{"formula": "near-interface O vacancy in GeO2/Ge(111)", "case": "z = 0.6 Å into a-GeO2 (z = 0 at interface 1), bonding neighbors: 2 Ge", "xc": "DFT-HSE06", "remark": "one site in one model; shallow levels aren't counted", "stable charge across the gap of Ge [e]": 0.00}